DFT results

Ta<sub>2</sub>V<sub>0.25</sub>Fe<sub>0.75</sub>O<sub>6</sub> [P4<sub>2</sub>/mnm], random solid solution | r2SCAN+U | formation energy: -2.91 eV per atom